Computed values

Mn-Co-Pd-Ni compound MnCoPd₃Ni₃ (P-4m2), -1% uniaxial deformation along [001] / PBEsol / mean transverse strain: 0.383 %
Zn₂SSe (P3m1), -1.5% uniaxial deformation along [11-20] / PBE / mean transverse strain: 0.408 %
Ti₂WMoTe₈ (titanium tungsten molybdenum telluride) (P-6m2), +0.8% uniaxial deformation along [1-100] / rev-vdW-DF2 / mean transverse strain: -0.186 %
TaMo₂N₃ (tantalum molybdenum nitride) (P-6m2), -1% uniaxial deformation along [0001] / PBEsol / mean transverse strain: 0.268 %